Calculated properties

* threefold-coordinated N with a dangling bond (bonded to three Ga) near the SiO$_{2}$/GaN(1$\bar{1}$00) interface, z = 1.0 Å into GaN, with z = 0 at interface 1: TASK (remark: one site in one model; shallow levels aren't counted) equilibrium trap charge state with the Fermi level at E<sub>v</sub> of GaN 0.00 e, favored charge state under n-type-limit conditions, E<sub>F</sub> = E<sub>C</sub> of GaN -1 e
* threefold-coordinated N with a dangling bond (bonded to three Ga) near the Al$_2$O$_3$/GaN(0001) interface, d = 1.2 Å into GaN, interface 2: N-polar GaN(000-1)/Al$_2$O$_3$: HSE06 (remark: one site in one model; shallow levels aren't counted) equilibrium trap charge state with the Fermi level at E<sub>v</sub> of GaN 0.00 e, favored charge state under n-type-limit conditions, E<sub>F</sub> = E<sub>C</sub> of GaN -1 e